Computed values

When GaAlBAs3 (space group P3m1) is calculated with SevenNet-0 (machine-learned potential) (remark: without LO-TO splitting), the highest optical phonon frequency at Γ is 534 cm⁻¹. When Zr₂CSn MAX phase is calculated with PET-OMAD-S (machine-learned potential), the ΔEf is -0.90 eV per atom. We ran HSE06 hybrid DFT on Cd3HgSTe3 (space group Imm2) and found that its calculated Eg is 1.09 eV. We ran DFT (PBE) on a two-dimensional crystal of VHfS₂Se₂ and found that its E_vac − EF is 5.61 eV. When LaHfNO₂ (space group No. 51) (pressurized to 12 GPa) is calculated with DFT (PBEsol), the hole effective mass (harmonic mean over directions) is 0.559 m0. When Ge₄SSe₃ (space group No. 25) is calculated with r²SCAN+rVV10, the conduction-band effective mass is 0.24 m0. We ran PET-OMat-S (machine-learned potential) on HgZnSeTe (space group No. 156) (remark: without LO-TO splitting) and found that its highest optical phonon frequency at Γ is 192 cm⁻¹. When Mg₂CdZnO₄ (space group No. 156) is calculated with MACE-MPA-0 (machine-learned potential), the V/N is 13.3 Å3/atom. When MoPb₂ (space group No. 180) is calculated with r2SCAN meta-GGA, the elastic tensor component C44 is 47.17 GPa, the Voigt-Reuss-Hill Poisson ratio ν_VRH is 0.307, the aggregate compressional wave velocity VP is 3.510 km s⁻¹, the transverse acoustic velocity vT in polycrystalline form is 1.851 km s⁻¹ and the Debye temperature (elastic) is 219.6 K. We ran DFT-LDA on Co₇Ge₂Si₂ (space group No. 156) (+2% biaxial strain parallel to (101̄0)) and found that its total magnetic moment per atom is 0.09 μ_B/atom. When CsCu₂Br₃ (space group No. 63) (uniaxially strained by +1% along [010]) is calculated with PBE+D3, the conduction-band effective mass is 0.33 m0. When Zn₆WO₈ (space group No. 225) (pressurized to 2 GPa) is calculated with HSE03, the calculated Eg is 0.00 eV.